Simulation summary

Task: estimate the r2SCAN result for the barium magnesium aluminum germanide Ba2Mg3AlGe4 [P-4m2, no. 115].
Answer: cell volume per atom 24.2 Å^3/atom

Task: estimate the r2SCAN+rVV10 result for the calcium zinc antimonide CaZn3Sb3 [P63/m, no. 176].
Answer: cell volume per atom 28.9 Å^3/atom

Task: estimate the r2SCAN result for the La-Y-Mg compound La3Y2Mg [P4/mmm, no. 123].
Answer: cell volume per atom 34.7 Å^3/atom

Task: estimate the r2SCAN result for the Sc-Rh-Ga compound ScRh4Ga3 [R-3m, no. 166].
Answer: cell volume per atom 14.2 Å^3/atom